First-principles data

Formula  Symmetry  Method  E_f [eV/atom]
CsCuO  I4/mmm  DFT-HSE06  -0.98